aqueous-phase [Ga(C₅HF₆O₂)(H₂O)₄]2+, octahedral, singlet, ligand bound by 2 carbonyl O; ligand, in any protonation state: hexafluoroacetylacetonate | ωB97M-V/SMD//B3LYP-D4 with no outer waters | lowest Wiberg bond order from Ga to the ligand's carbonyl O 0.43 | highest Wiberg bond order from Ga to the ligand's carbonyl O 0.44 | lowest Wiberg bond order from Ga to water 0.39 | highest Wiberg bond order from Ga to water 0.40
H-terminated Si(100)-(2×1), one H per dimer atom, etch step H2O2(g) → H2O (near the surface, with no covalent bond to it) + O (on the site's own Ge and its neighbour Si), with the surface's Ge-Si (the named bond) parted (the first reaction of H2O2 near the Ge-Si dimer bond of (*Si)2(*SiH)GeH; Ge in place of the reacting Si atom), lateral cell area of 1.18 nm² | transition-state theory on rev-vdW-DF2//r²SCAN+rVV10 (remark: r2SCAN+rVV10 missed its lab check on barriers; another bond may react more easily) | log10 of the rate of crossing the barrier in s⁻¹ (from the gas at 1 Torr, per free site, 25 °C) -3.8 | log10 of the rate of crossing the barrier in s⁻¹ (from the gas at 1 Torr, per free site, 250 °C) -1.1 | log10 of the rate of crossing the barrier in s⁻¹ (from the gas at 1 Torr, per free site, 600 °C) 0.5 | log10 of the rate constant of crossing the barrier in s⁻¹ (from the adsorbed state, 25 °C) 3.1 | log10 of the rate constant of crossing the barrier in s⁻¹ (from the adsorbed state, 250 °C) 6.8
elementary step *Al(C₂H₅)₂(acac) → *Al(C₂H₅)₂ + *acac on the Al/Ir termination of IrAl(110), acac: acetylacetonate | harmonic transition-state theory on RPBE//rev-vdW-DF2 (remark: the barrier may be far too high, as the path may not begin at the reactant's lowest pose) | log10 of the backward rate constant in s⁻¹ (300 °C, per site at unit coverages) 9.7 | log10 of the reaction probability per collision from the gas (300 °C) -18.0
Cu₂O(100) model of the Cu native oxide, with 5.6 bridging OH sites per nm², reaction Ru(cymene)(chd) → C16H21Ru* + H* (by C-H scission; Ru(cymene)(chd) = (1,3-cyclohexadiene)(p-cymene)ruthenium), lateral cell area: 1.43 nm² | r²SCAN+rVV10 (remark: this method missed its lab check on barriers; a lower path may exist) | transition-state energy (relative to the separated reactants) 0.26 eV
oxygen-vacancy–hydrogen complex near the interface of an amorphous Al₂O₃ film on amorphous In₃GaZn₂O₈, 0.4 Å from interface 2 on the amorphous Al₂O₃ side | r2SCAN (remark: one site in one model; a nearby site is lower; a lower state of another sort isn't counted; includes a wider rearrangement of the stack; a lower structure may be missing; the passivant doesn't stay bonded at the defect; not checked against measurements) | binding energy (positive if bound) relative to a free H atom (charge +2 before and after) 1.54 eV
an isolated pair of neutral Ne and Hf atoms, lowest electronic state found, relative to the separate atoms | scalar-relativistic CCSD(T) (remark: not checked against measurements) | interaction energy (0.6 Å apart) 569.1 eV | interaction energy (0.7 Å apart) 321.7 eV
hydroxyl-terminated α-Al₂O₃(0001), 15.3 bridging OH per nm², reaction O-H* + HfI4 → O-HfI3* + HI (first ligand exchange), 1.37 nm² slab cell | transition-state theory on ωB97M-V//r²SCAN+rVV10 (remark: r2SCAN+rVV10 missed its lab check on barriers; a lower path may exist; a more strongly bound state lies off this path) | log10 of the rate constant of crossing the barrier in s⁻¹ (from the adsorbed state, 100 °C) -1.7 | log10 of the rate constant of crossing the barrier in s⁻¹ (from the adsorbed state, 200 °C) 1.5 | log10 of the rate constant of crossing the barrier in s⁻¹ (from the adsorbed state, 300 °C) 3.6 | log10 of the rate constant of crossing the barrier in s⁻¹ (from the adsorbed state, 400 °C) 5.1
clean Si(001)-2×1, reaction SiH4(g) → SiH3* + H* (dissociative adsorption) at neighbouring atoms of two dimers in one row (bare Ge and bare Ge), 2.36 nm² cell | transition-state theory on RPBE//r²SCAN+rVV10 (remark: r2SCAN+rVV10 missed its lab check on barriers; a state with two lone dangling bonds may have a lower, spin-polarized form) | log10 of the rate of crossing the barrier in s⁻¹ (from the gas at 1 Torr, per free site, 400 °C) -2.3 | log10 of the rate of crossing the barrier in s⁻¹ (from the gas at 1 Torr, per free site, 600 °C) -1.0 | log10 of the rate of crossing the barrier in s⁻¹ (from the gas at 1 Torr, per free site, 800 °C) -0.2 | log10 of the rate of crossing the barrier in s⁻¹ (from the gas at 1 Torr, per free site, 1000 °C) 0.4